We ran r²SCAN+rVV10 on a (100)-oriented SnTe5 surface [#10] and found that its surface formation energy is 0.34 J m⁻².